Computed values

monoclinic Ti3VMo (C2/m), (20-1) face | r²SCAN | surface energy γ: 2.15 J/m²
orthorhombic Mg3Te2Se (Cmc2_1) | r²SCAN+rVV10 | calculated smallest direct band-gap energy Eg,dir: 3.12 eV
orthorhombic CdZn4TeSe4 (Imm2) | a fit to the RPA's screening (on r²SCAN's bands) | range-separation parameter of the model dielectric function: 1.20 Å⁻¹
Mg8Cd16TeSe16S7 (Pm) | HSEsol | formation energy from the elements: -0.97 eV atom⁻¹
tetragonal Hf4Se (I-42d), (100) face | r²SCAN | WF: 3.21 eV
zinc-blende aluminium antimonide | r²SCAN+rVV10 | ionisation energy of a hydrogen-like donor: 38.9 meV | effective donor Bohr radius aD: 15.7 Å | static dielectric constant for point-charge screening: 11.4
monoclinic Fe7Ni3 (C2/m), (30-1) face, slab: large | r²SCAN | O adsorption energy (r2SCAN): -1.246 eV
orthorhombic LaMg2Ni (Cmcm) | r²SCAN | formation energy from the elements: -0.21 eV atom⁻¹
hexagonal BaSb2O(BO3)2 (P6_3/m) | HSE06 | calculated bandgap energy: 3.87 eV
olivine-type LiScSiO4 | r²SCAN+rVV10 | CB to CB+1 separation ΔE at the CBM k-point: 0.16 eV | closest approach in energy of the top valence band to the next lower band around the VBM: 0.00 eV | lowest hole effective mass in any crystal direction: 1.30 m_0 | largest principal effective mass of holes: 30.6 m_0 | energy separation between the VBM and the opposite-spin valence band edge: 0.00 eV | VB1–VB2 splitting at the VBM: 0.11 eV
Ag3Sn2Ge3P6 (I-43m) | r²SCAN | net spin moment: 0.00 μB/atom
cuprite (red copper oxide), carbon substituting for oxygen (CO) | the study of a defect (r²SCAN, against HSE06's band edges) | energy of formation of the defect with the Fermi energy at the gap centre, in the growth limit that favours it: 4.39 eV